Calculated properties

| Formula | Case | Theory | Remark | Shortest Rh-Rh bond length in the cluster [Å] | d_min(N_surf) [Å] | Q_Bader of the cluster [e] | net Hirshfeld spin moment of the cluster [μB] | Energy to detach the cluster from the support with its shape held frozen (positive if bound) [eV] |
|---|---|---|---|---|---|---|---|---|
| supported Rh5 cluster on SiO2(101) in the α-cristobalite phase (NH2 density 4.9 nm⁻²) | lowest heaped or upright form | r²SCAN+rVV10 | the surface is metastable, as it has a lower form | 2.43 | 2.07 | -0.18 | 0.9 | 3.70 |